First-principles data

Crystal & Symmetry & System & Functional & Magnetization M [Bohr magnetons per atom] \\
\hline
AcBrFeO6 & P312 & - & MGGAC & 0.4 \\
Co2InY & P6_3/mmc & - & PBEsol+SOC & 0.4 \\
IrIn2BiO8 & Cmmm & +1.6% biaxial strain in the (001) plane & DFT-PBEsol & 0.1 \\
CaFeSn & P4/nmm & - & DFT (r2SCAN) & 1.0 \\